Simulation summary

DFT-PBEsol predicts that orthorhombic RbHS (No. 63) (under biaxial strain of +1% in the (001) plane) (remark: without LO-TO splitting) has an ω_max(Γ) of 2539 cm^-1.
PET-MAD-S 1.6 (machine-learned potential) gives tetragonal Li2BaAsP (No. 107) (remark: without LO-TO splitting) an ω_max(Γ) of 390 cm^-1.
PET-OMat-S (machine-learned potential) predicts that rhombohedral La2AsTe (No. 166) (under biaxial strain of -1% in the (11-20) plane) (remark: without LO-TO splitting) has an ω_max(Γ) of 174 cm^-1.
PET-OMAD-S (machine-learned potential) gives rhombohedral Ba2AgO2I (No. 166) (remark: without LO-TO splitting) an ω_max(Γ) of 535 cm^-1.
Measurements on TiO2 (rutile, P42/mnm) find a highest zone-centre phonon of 826 cm⁻¹ (B2g, highest Raman-active mode). AM05 predicts that orthorhombic TiO2 (No. 33) (remark: without LO-TO splitting) has an ω_max(Γ) of 1000 cm^-1.
DFT-r2SCAN predicts that trigonal Cd4Zn2Se5Te (No. 156) (at p = 1.5 GPa) (remark: without LO-TO splitting) has an ω_max(Γ) of 230 cm^-1.
DFT-r2SCAN gives hexagonal SnGe5 (No. 186) (remark: without LO-TO splitting) an ω_max(Γ) of 280 cm^-1.
SOGGA gives B20 RuGe (No. 198) (remark: without LO-TO splitting) an ω_max(Γ) of 306 cm^-1.